Simulation summary

Task: estimate the an optimally tuned hybrid (PBE-based) result for orthorhombic BaSi6N8 (Imm2, #44).
Answer: SR exact-exchange weight from optimal tuning 26.3 % and quadratic spread of the Wannier function used to tune the functional 1.66 Å²